DFT results

1. aqueous-phase [Ga(NH₃)₃(H₂O)₃]3+, singlet state, octahedral geometry: B3LYP-D4/C-PCM with 12 explicit outer waters mean bond length from Ga to ammonia 2.055 Å, mean bond length from Ga to water 2.051 Å, number of hydrogen bonds donated to the outer waters 11, number of hydrogen bonds accepted from the outer waters 1